Computed values

r2SCAN+rVV10 predicts that Au3Ge2Bi2 in C2/m has a mean atoms-in-molecules (AIM) charge on Au of -0.61 e, a mean atoms-in-molecules (AIM) charge on Ge of 0.44 e and a mean atoms-in-molecules (AIM) charge on Bi of 0.47 e.

r²SCAN predicts that Ba3LaIn4 in P4/mmm has a mean atoms-in-molecules (AIM) charge on Ba of 1.12 e, a mean atoms-in-molecules (AIM) charge on La of 1.22 e and a mean atoms-in-molecules (AIM) charge on In of -1.15 e.

r2SCAN+U predicts that quadruple perovskite PrCu3Fe4O12 has a mean atoms-in-molecules (AIM) charge on Pr of 2.22 e, a mean atoms-in-molecules (AIM) charge on Cu of 1.28 e, a mean atoms-in-molecules (AIM) charge on Fe of 1.92 e and a mean atoms-in-molecules (AIM) charge on O of -1.15 e.

r²SCAN predicts that Y9Pt13 in C2/m has a mean atoms-in-molecules (AIM) charge on Y of 1.78 e and a mean atoms-in-molecules (AIM) charge on Pt of -1.23 e.

r²SCAN gives LaMgAl in Imma a mean atoms-in-molecules (AIM) charge on La of 0.97 e and a mean atoms-in-molecules (AIM) charge on Al of -1.87 e.

r2SCAN+U gives Li2CaPuCl8 in P-1 a mean atoms-in-molecules (AIM) charge on Li of 0.90 e, a mean atoms-in-molecules (AIM) charge on Ca of 1.62 e, a mean atoms-in-molecules (AIM) charge on Pu of 2.31 e and a mean atoms-in-molecules (AIM) charge on Cl of -0.72 e.

r²SCAN predicts that Li3Nb4O12 in P1 has a mean atoms-in-molecules (AIM) charge on Li of 0.91 e, a mean atoms-in-molecules (AIM) charge on Nb of 2.88 e and a mean atoms-in-molecules (AIM) charge on O of -1.19 e.

r²SCAN gives Pd9PtGa2 in P4/mmm a mean atoms-in-molecules (AIM) charge on Pd of -0.13 e, a mean atoms-in-molecules (AIM) charge on Pt of -0.24 e and a mean atoms-in-molecules (AIM) charge on Ga of 0.71 e.

r2SCAN+rVV10 gives FrKH2 in R-3m a mean atoms-in-molecules (AIM) charge on Fr of 0.74 e, a mean atoms-in-molecules (AIM) charge on K of 0.80 e and a mean atoms-in-molecules (AIM) charge on H of -0.77 e.

r²SCAN gives CaPd2Ag4 in I4/mmm a mean atoms-in-molecules (AIM) charge on Ca of 1.44 e, a mean atoms-in-molecules (AIM) charge on Pd of -0.32 e and a mean atoms-in-molecules (AIM) charge on Ag of -0.20 e.

r²SCAN predicts that La6In2Ga in P-62m has a mean atoms-in-molecules (AIM) charge on La of 0.93 e, a mean atoms-in-molecules (AIM) charge on In of -1.82 e and a mean atoms-in-molecules (AIM) charge on Ga of -1.94 e.

r²SCAN predicts that Ba4Ir3O10 in P21/c has a mean atoms-in-molecules (AIM) charge on Ba of 1.61 e, a mean atoms-in-molecules (AIM) charge on Ir of 1.63 e and a mean atoms-in-molecules (AIM) charge on O of -1.13 e.

r²SCAN gives Y2Ni2Te in P-6m2 a mean atoms-in-molecules (AIM) charge on Y of 1.72 e, a mean atoms-in-molecules (AIM) charge on Ni of -1.02 e and a mean atoms-in-molecules (AIM) charge on Te of -1.39 e.

r²SCAN gives PtAu2Sn4 in C2/m a mean atoms-in-molecules (AIM) charge on Pt of -0.98 e, a mean atoms-in-molecules (AIM) charge on Au of -0.82 e and a mean atoms-in-molecules (AIM) charge on Sn of 0.65 e.

r²SCAN predicts that Y4AsPS2 in P2/m has a mean atoms-in-molecules (AIM) charge on Y of 1.80 e, a mean atoms-in-molecules (AIM) charge on As of -1.93 e, a mean atoms-in-molecules (AIM) charge on P of -2.03 e and a mean atoms-in-molecules (AIM) charge on S of -1.61 e.

r2SCAN+U+rVV10 predicts that FeZrBr7 in Pc has a mean atoms-in-molecules (AIM) charge on Fe of 1.41 e, a mean atoms-in-molecules (AIM) charge on Zr of 2.21 e and a mean atoms-in-molecules (AIM) charge on Br of -0.52 e.

r²SCAN gives Sn8Bi in I4/mmm a mean atoms-in-molecules (AIM) charge on Sn of 0.01 e and a mean atoms-in-molecules (AIM) charge on Bi of -0.06 e.

r²SCAN gives La2RhAgZn4 in Amm2 a mean atoms-in-molecules (AIM) charge on La of 1.38 e, a mean atoms-in-molecules (AIM) charge on Rh of -1.11 e, a mean atoms-in-molecules (AIM) charge on Ag of -0.79 e and a mean atoms-in-molecules (AIM) charge on Zn of -0.21 e.

r²SCAN gives SrAgIn2 in R-3m a mean atoms-in-molecules (AIM) charge on Sr of 1.39 e, a mean atoms-in-molecules (AIM) charge on Ag of -0.56 e and a mean atoms-in-molecules (AIM) charge on In of -0.41 e.

r²SCAN predicts that W10Si3B3 in Fmm2 has a mean atoms-in-molecules (AIM) charge on W of 0.48 e, a mean atoms-in-molecules (AIM) charge on Si of -0.61 e and a mean atoms-in-molecules (AIM) charge on B of -1.01 e.

r2SCAN+rVV10 predicts that C18H15BrNO3P in P-1 has a mean atoms-in-molecules (AIM) charge on C of 0.04 e, a mean atoms-in-molecules (AIM) charge on H of 0.10 e, a mean atoms-in-molecules (AIM) charge on P of 3.80 e, a mean atoms-in-molecules (AIM) charge on O of -1.45 e, a mean atoms-in-molecules (AIM) charge on N of -1.68 e and a mean atoms-in-molecules (AIM) charge on Br of -0.09 e.

r²SCAN predicts that CaZr2F11 in Ibam has a mean atoms-in-molecules (AIM) charge on Ca of 1.74 e, a mean atoms-in-molecules (AIM) charge on Zr of 2.91 e and a mean atoms-in-molecules (AIM) charge on F of -0.69 e.

r²SCAN gives Fe2Co5Pt5 in C2/m a mean atoms-in-molecules (AIM) charge on Fe of 0.75 e, a mean atoms-in-molecules (AIM) charge on Co of 0.36 e and a mean atoms-in-molecules (AIM) charge on Pt of -0.66 e.

r2SCAN+U predicts that Li3UO4 in I4/mmm has a mean atoms-in-molecules (AIM) charge on Li of 0.90 e, a mean atoms-in-molecules (AIM) charge on U of 2.73 e and a mean atoms-in-molecules (AIM) charge on O of -1.36 e.